Simulation summary

substrate-free film of 6 cation layers cut parallel to (10-10) from a wurtzite-type AlN crystal (P63mc), bare 3×2 supercell of 92 Å² with 1 In substituting for Al, dopants in the surface cation layer by r2SCAN+rVV10 (remark: not checked against measurements) -> solution energy (taking up wurtzite InN and giving off wurtzite AlN) -0.109 eV per In, vacuum-level offset of the doped film minus that of the undoped film (dopant-side face relative to the opposite face) -0.17 eV